At the PBE level, IrCS4 (space group P21/c) (-1.5% uniaxial strain parallel to [100]) shows a density of states within about 0.4 eV of the Fermi level of 0.132 states/eV per atom.

According to PBE, ScAgC2 (space group P4/nmm) (at 2 GPa) has a volume of 12.8 Å³/atom.